Y₂In₃BN₆ [No. 8], on the lattice of Sc2In3BN6 by DFT-PBE => CBM effective mass 0.19 mₑ
Ba4Zr3SnO12 [P4/mmm], +1% biaxial strain in the (001) plane by DFT-r2SCAN => CBM effective mass 0.60 mₑ
Ti₂Ni₂AlP [No. 160] by DFT-PBE => CBM effective mass 0.88 mₑ
Hf₄CoIr₃Sb₄ [No. 215] by DFT-PBEsol => CBM effective mass 1.79 mₑ
WMoO₆ [No. 63], Cmcm order with 100% unlike pairs by DFT-r2SCAN (remark: doubtful) => CBM effective mass 0.27 mₑ
Pb2SnTiO6 [Amm2] by PBE+U => CBM effective mass 0.51 mₑ
W3MoSe8 [Imm2] by rev-vdW-DF2 (remark: doubtful) => CBM effective mass 0.57 mₑ
Al4Se3S [P3m1], +3% biaxial strain in the (0001) plane, other dimensions held by DFT-r2SCAN => CBM effective mass 0.69 mₑ